{"formula": "monoclinic HfO2", "sg": "No. 14", "case": "N_O–Y_Hf pair, charge +3, spin 1/2, on the O site with 3 Hf at a mean 2.08 Å, about C1 symmetry, nucleus: Hf with 7 O at 2.03 to 2.49 Å, 3.41 Å from the atom with the most spin", "xc": "DD-PBE0 on HSE06 geometries", "remark": "the isotropic part lacks core polarization", "Hf-177 isotropic HFCC [MHz]": 7.56, "¹⁷⁷Hf anisotropic hyperfine parameter b (A∥ = a + 2b) [MHz]": 1.19}